DFT results

crystal, symmetry, case, theory, remark, top zone-centre optical mode [cm^-1]
RuCoAl2, Fm-3m, "uniaxially strained by -2.4% along [111], zero transverse strain", PET-OMat-S (machine-learned potential), without LO-TO splitting, 369